Calculated properties

| formula | system | theory | density of states within about 0.2 eV of the Fermi level [states/eV per atom] |
|---|---|---|---|
| Ag3 Cu1 | slab model of the (0001) surface, ~9 Å thick, outermost Ag replaced by Au | WC | 0.234 |